DFT results

| Crystal | Space group | System | Theory | Remark | Hf impurity formation energy, referenced to bulk Hf and bulk Ta [eV] |
|---|---|---|---|---|---|
| tantalum mononitride | P6̄m2, #187 | tantalum-site hafnium | RPBE on r²SCAN geometries | not checked against measurements | -0.32 |